Simulation summary

Task: estimate the r²SCAN+rVV10 result for Si5C7 (Amm2) (at 1 GPa).
Answer: longest distance from C to its first shell of neighbours 1.734 Å and change in volume -3.399 %